First-principles data

in-diffusion of B at Si/Ti-terminated C54-TiSi2(131), a < b < c, areal density 1.4 B nm⁻², inward hop from the lowest-energy on-surface site to the lowest-energy site no deeper than 2.15 Å by BEEF-vdW on rescaled rev-vdW-DF2 geometries (remark: not checked against measurements; a lower minimum on the outer side makes the barrier from there higher; the saddle leads to a state with a displaced host atom) → overall barrier (without zero-point energy) 0.44 eV
am-Al2O3 with 7.2 F per nm² of surface, ligand transfer F* + Zn(CH3)2 → CH3* + ZnF(CH3), which hands CH3 to a top Al atom (originally bonded to 2 O and 2 F), in-plane supercell area: 1.11 nm2 by rev-vdW-DF2//r2SCAN+rVV10 (remark: r2SCAN+rVV10 missed its lab check on barriers; a more strongly bound state lies off this path; one patch of a glass that a learned potential made; the surface is metastable, as it has a lower form) → overall barrier (largest rise from any state to a later one, desorption included) 1.42 eV
outward diffusion of S at the Si-terminated IrSi(011) surface, axes b < a < c, 1.3 S atoms/nm², from its most stable site 2.15 to 4.3 Å deep to that up to 2.15 Å deep by r2SCAN+rVV10 on rescaled rev-vdW-DF2 geometries (remark: not checked against measurements; a whole plane shifted sideways, so it may depend on the slab's size) → overall barrier (without zero-point energy) 1.58 eV
AlF3 in amorphous form, ligand transfer F* + Sn(acac)2 → acac* + SnF(acac), which hands acac to a top Al atom (originally bonded to 5 F), in-plane supercell area: 1.39 nm2 by r2SCAN+rVV10 (remark: this method missed its lab check on barriers; a higher saddle may lie on the way; a lower path may exist; a more strongly bound state lies off this path; one site of one small amorphous model; the barrier may be largely the molecule's release from another site; the saddle may be that of another motion) → overall barrier (largest rise from any state to a later one, desorption included) 2.28 eV
(110)-oriented ZnF2 surface, ligand transfer F* + Hacac → acac* + HF, which hands acac to a top Zn atom (originally bonded to 5 F), in-plane supercell area: 1.65 nm2 by r2SCAN+rVV10 (remark: this method missed its lab check on barriers; a lower path may exist; the product has a lower form) → overall barrier (largest rise from any state to a later one, desorption included) 1.93 eV
five-coordinate site of GaF3(01-12), ligand transfer F* + SOCl2 → Cl* + SOFCl, which hands Cl to a top Ga atom (originally bonded to 5 F), in-plane supercell area: 2.01 nm2 by r2SCAN+rVV10 (remark: this method missed its lab check on barriers; a more strongly bound state lies off this path; the barrier may be largely the molecule's release from another site; the ligand ends on another atom) → overall barrier (largest rise from any state to a later one, desorption included) 1.16 eV
hydroxylated β-Ga2O3(010) surface (5.8 terminal OH nm⁻², 5.8 bridging OH nm⁻²), reaction O-GaEt2* + OH → O-GaEt(OH)* + Et (ligand's substitution by a radical; following O-H* + GaEt3 → O-GaEt2* + C2H6; the grafted Ga is bonded to one O and one OH of the surface), 1.37 nm² simulation cell by ωB97M-V//r2SCAN+rVV10 (remark: not checked against measurements; no saddle was found; the path ends above the lowest product, and the step's own rise may be far lower) → overall barrier (largest rise from any state to a later one, desorption included) 0.36 eV
outward diffusion of S at the Rh(100) surface, 1.7 S atoms/nm², from its most stable site 2.15 to 4.3 Å deep to that on the surface by r2SCAN+rVV10 on rescaled rev-vdW-DF2 geometries (remark: not checked against measurements; the saddle leads to a state with a displaced host atom) → overall barrier (without zero-point energy) 0.37 eV
fluorinated m-HfO2(-111) with 18.3 F/nm², ligand transfer F* + PCl3 → Cl* + PFCl2, which hands Cl to a top Hf atom (originally bonded to 5 F and 3 O), in-plane supercell area: 1.31 nm2 by ωB97M-V//r2SCAN+rVV10 (remark: r2SCAN+rVV10 missed its lab check on barriers; a lower path may exist; other bonds change too; the product has a lower form; the starting site has a lower form; the surface is metastable, as it has a lower form) → overall barrier (largest rise from any state to a later one, desorption included) 1.56 eV
inward diffusion of N at the Nb(110) surface, 1.6 N atoms/nm², from its most stable site up to 2.15 Å deep to that 2.15 to 4.3 Å deep by rev-vdW-DF2 (remark: this method missed its lab check) → overall barrier (without zero-point energy) 1.55 eV, zero-point correction to the barrier -0.03 eV, rate prefactor (300 °C) 8.4e+12 s⁻¹
inward diffusion of O at the ferromagnetic Co(0001) surface, most weakly bound atom of a 4.2 atoms/nm² O adlayer (2 per cell), the rest remaining adsorbed, from its most stable subsurface site within 2.15 Å of the surface to its most stable site at a depth of 2.15–4.3 Å by RPBE on rescaled rev-vdW-DF2 geometries (remark: not checked against measurements; a lower route may have been missed) → overall barrier (without zero-point energy) 1.38 eV
hydroxylated anatase TiO2(001), with 4.7 terminal OH per nm², reaction O-H* + Sn(NMe2)4 → O-Sn(NMe2)3* + HNMe2 (first ligand exchange), 1.28 nm² cell by r2SCAN+rVV10 (remark: this method missed its lab check on barriers; a barrierless path may exist; a higher saddle may lie on the way; other bonds change too; the saddle covers only a later part of the step) → overall barrier (largest rise from any state to a later one, desorption included) 0.52 eV
fluorinated m-ZrO2(-111) with 18.0 F/nm², ligand transfer F* + NbCl5 → Cl* + NbFCl4, which hands Cl to a top Zr atom (originally bonded to 5 F and 3 O), in-plane supercell area: 1.33 nm2 by HSE06-D3(BJ)//r2SCAN+rVV10 (remark: r2SCAN+rVV10 missed its lab check on barriers; a higher saddle may lie on the way; other bonds change too; the product has a lower form; the starting site has a lower form; the surface is metastable, as it has a lower form) → overall barrier (largest rise from any state to a later one, desorption included) 1.84 eV
F in-diffusion at Al/Ru-terminated RuAl(110), 5.3 F/nm² (4/cell), weakest-bound adatom, surface → subsurface (≤ 2.15 Å deep), most stable site of each, rest on the surface by BEEF-vdW on rescaled rev-vdW-DF2 geometries (remark: not checked against measurements) → overall barrier (without zero-point energy) 4.19 eV
(2×1)-reconstructed Ge(100) carrying one F on every dimer atom, etch step (*Ge)GeF3 + Br(g) → *Ge• + GeBrF3(g) (Br• breaking the last Ge-Ge back bond; once the site has reacted with 2 F2), in-plane supercell area: 1.28 nm2 by HSE06-D3(BJ)//r2SCAN+rVV10 with a ωB97M-V cluster correction (remark: r2SCAN+rVV10 missed its lab check on barriers; a barrierless path may exist; any barrier to the etchant's arrival is left out; other bonds change too; semilocal DFT tends to lower or remove radicals' barriers; the saddle covers only a later part of the step) → overall barrier (largest rise from any state to a later one, desorption included) 0.67 eV
Ta(110) with its terrace covered by 3.3 F per nm², etch step *TaOF + *F → TaOF2(g) (the Ta is an adatom, and takes F from the terrace), in-plane supercell area: 1.23 nm2 by rev-vdW-DF2//r2SCAN+rVV10 (remark: not checked against measurements; its electronic state is in doubt; the open-shell product is less sure) → overall barrier (largest rise from any state to a later one, desorption included) 4.61 eV
(0001)-oriented LaF3 surface, ligand transfer F* + AlCl(CH3)2 → Cl* + AlF(CH3)2, which hands Cl to a top La atom (originally bonded to 9 F; already with 1 Cl in place of as many F), in-plane supercell area: 1.33 nm2 by rev-vdW-DF2//r2SCAN+rVV10 (remark: r2SCAN+rVV10 missed its lab check on barriers; a higher saddle may lie on the way; a lower path may exist; a more strongly bound state lies off this path; other bonds change too; the ligand ends on another atom; the products lie above the transition state; the saddle covers only part of the step; the saddle may be that of another motion) → overall barrier (largest rise from any state to a later one, desorption included) 1.25 eV
clean GaAs(110), etch step *Ga + *AsH2 + HF(g) → *Ga-F + AsH3(g) (HF turning AsH2 into AsH3; once the site has reacted with 2 HF), lateral cell size: 1.35 nm² by rev-vdW-DF2//r2SCAN+rVV10 (remark: not checked against measurements; a better way to the gas may need less) → overall barrier (largest rise from any state to a later one, desorption included) 0.86 eV
amorphous SiO2 terminated by -OSi(CH₃)₃ at 2.1 nm⁻² and -OH at 2.1 nm⁻², etch step (*O)3Si(OSi(CH3)3) + HF(g) + NH3(g) → (*O)2SiF(OSi(CH3)3) + *OH + NH3(g) (HF breaking the Si-O back bond, with NH3 as the proton's relay), surface Si with pre-reaction bonds to O of 1.59, 1.61, 1.65 and 1.65 Å, of which the 1.61 Å one breaks, lateral cell area 1.45 nm² by r2SCAN+rVV10 (remark: this method missed its lab check on barriers; a better way to the gas may need less; one patch of a glass that a learned potential made; one site of one small amorphous model) → overall barrier (largest rise from any state to a later one, desorption included) 1.30 eV
inward diffusion of F at the Si/Ti-terminated TiSi(210) surface, axes b < c < a, the most weakly bound atom of an adsorbed layer of 5.1 F atoms/nm² (5 per cell), with the others left on the surface, from its most stable site up to 2.15 Å deep to that 2.15 to 4.3 Å deep by BEEF-vdW on rescaled rev-vdW-DF2 geometries (remark: not checked against measurements) → overall barrier (without zero-point energy) 1.52 eV
InF3(01-12), ligand transfer F* + Ga(NMe2)3 → NMe2* + GaF(NMe2)2, which hands NMe2 to a top In atom (originally bonded to 6 F), 1.17 nm² cell by RPBE//r2SCAN+rVV10 (remark: r2SCAN+rVV10 missed its lab check on barriers; a higher saddle may lie on the way; a lower path may exist; a structure isn't fully relaxed; its electronic state is in doubt; the product has a lower form; the saddle may be that of another motion) → overall barrier (largest rise from any state to a later one, desorption included) 1.93 eV
HfF4(-111), ligand transfer F* + SiCl2(CH3)2 → Cl* + SiFCl(CH3)2, which hands Cl to a top Hf atom (originally bonded to 6 F), 1.78 nm² cell by rev-vdW-DF2//r2SCAN+rVV10 (remark: r2SCAN+rVV10 missed its lab check on barriers; a more strongly bound state lies off this path) → overall barrier (largest rise from any state to a later one, desorption included) 0.51 eV
outward diffusion of O at the stepped Ru(10-15) surface, the most weakly bound atom of an adsorbed layer of 14.8 O atoms/nm² (15 per cell), with the others left on the surface, from its most stable site 2.15 to 4.3 Å deep to that up to 2.15 Å deep by r2SCAN+rVV10 on rescaled rev-vdW-DF2 geometries (remark: not checked against measurements) → overall barrier (without zero-point energy) 1.54 eV
outward migration of oxygen at the Ir(211) stepped surface, most weakly bound atom of a 15.1 atoms/nm² O adlayer (11 per cell), the rest remaining adsorbed, from its most stable site at a depth of 2.15–4.3 Å to its most stable subsurface site within 2.15 Å of the surface by BEEF-vdW on rescaled rev-vdW-DF2 geometries (remark: not checked against measurements) → overall barrier (without zero-point energy) 1.57 eV
Ti(0001) with its terrace covered by 0.8 Br per nm², etch step *Ti + *Br → TiBr(g) (the Ti is an adatom, and takes Br from the terrace), in-plane supercell area: 1.19 nm2 by RPBE//r2SCAN+rVV10 (remark: not checked against measurements; its electronic state is in doubt; r2SCAN+rVV10's magnetism here may be an artefact; the open-shell product is less sure; the saddle may be that of another motion) → overall barrier (largest rise from any state to a later one, desorption included) 3.99 eV
inward diffusion of H at the Mo(111) surface, the most weakly bound atom of an adsorbed layer of 15.5 H atoms/nm² (8 per cell), with the others left on the surface, from its most stable site on the surface to that up to 2.15 Å deep by rev-vdW-DF2 (remark: not checked against measurements; a lower route may have been missed) → overall barrier (without zero-point energy) 0.89 eV
Cl/Si(100)-(2×1) with Cl-Si-Si-Cl dimers, etch step (*Si)2(*SiCl)CCl → the surface without it + CCl2(g) (CCl2 leaving, with its neighbour's Cl; C in place of the reacting Si atom), lateral cell size: 1.18 nm² by HSE06-D3(BJ)//r2SCAN+rVV10 (remark: r2SCAN+rVV10 missed its lab check on barriers; a spin crossing wasn't calculated; for the first to leave a perfect terrace; other bonds change too; the products lie above the transition state; the saddle covers only part of the step) → overall barrier (largest rise from any state to a later one, desorption included) 7.45 eV
inward diffusion of H at the Al-terminated NiAl(100) surface, 1.5 H atoms/nm², from its most stable site up to 2.15 Å deep to that 2.15 to 4.3 Å deep by BEEF-vdW on rescaled rev-vdW-DF2 geometries (remark: not checked against measurements) → overall barrier (without zero-point energy) 0.41 eV
bare GaP(110), etch step *PH2 + *PH → *P + PH3(g) (PH3 forming from PH2 and a neighbouring PH; once the site has reacted with 3 HF), 1.25 nm² cell by RPBE//r2SCAN+rVV10 (remark: not checked against measurements; a better way to the gas may need less; the initial surface may have a lower form) → overall barrier (largest rise from any state to a later one, desorption included) 1.00 eV
OH-covered bixbyite In2O3(111), bridging OH site density 3.4 per nm², reaction O-InMe2* + OH → O-InMe(OH)* + Me (ligand's substitution by a radical; following O-H* + InMe3 → O-InMe2* + CH4; the grafted In is bonded to one O and one OH of the surface), 1.78 nm² simulation cell by rev-vdW-DF2//r2SCAN+rVV10 (remark: not checked against measurements; a barrierless path may exist; a lower path may exist; other bonds change too) → overall barrier (largest rise from any state to a later one, desorption included) 0.19 eV
NH2/H-terminated AlN(10-10), with one NH2 per surface Al and one H per surface N, reaction N-H* + N-AlCl2* → (N)2AlCl* + HCl (later ligand exchange; following N-H* + AlCl3 → N-AlCl2* + HCl; the grafted Al is bonded to one N and two NH2 of the surface), 0.93 nm² simulation cell by r2SCAN+rVV10 (remark: this method missed its lab check on barriers; may be largely strain; other bonds change too; the path ends above the lowest product, and the step's own rise may be far lower; the saddle may be that of another motion) → overall barrier (largest rise from any state to a later one, desorption included) 3.19 eV
outward diffusion of H at the Ni/Si-terminated NiSi(010) surface, axes b < a < c, the most weakly bound atom of an adsorbed layer of 10.4 H atoms/nm² (6 per cell), with the others left on the surface, from its most stable site up to 2.15 Å deep to that on the surface by r2SCAN+rVV10 on rescaled rev-vdW-DF2 geometries (remark: not checked against measurements) → overall barrier (without zero-point energy) 0.21 eV